Na₂Cu₂P₂O₇F₂ [C2/c, no. 15] / r²SCAN / conduction-band effective mass at 2° from the c axis: 12 m0
ZrAc₂N₂S₂ [I4/mmm, no. 139] / r²SCAN / electron eff. mass (ab plane): 0.23 m0 / effective electron mass in the c direction: 10 m0
VBeNaO₄ [I4̄, no. 82] / r²SCAN / electron eff. mass (ab plane): 4.1 m0 / effective electron mass in the c direction: 10 m0
W₃CeK₂O₁₂ [R3̄m, no. 166] / r²SCAN / electron eff. mass (ab plane): 26 m0 / effective electron mass in the c direction: 11 m0